## inverse perovskite GeOSr3 (Pnma), carriers: both
HSE06 with spin-orbit coupling where it matters results
electron effective mass: 0.26 m₀

## NaSrMg (P3m1), compare: mixture
PBEsol results
band gap calculated with the PBEsol functional: 0.00 eV

## CuSnY (P63mc)
r2SCAN results
r2SCAN square-wire resistivity ρ (w = 8 nm, T = 300 K): 73.6 μΩ-cm

## InS (C2/m)
HSE06 with spin-orbit coupling where it matters, at 300 K results
HSE06 hole DOS mass: 0.98 m₀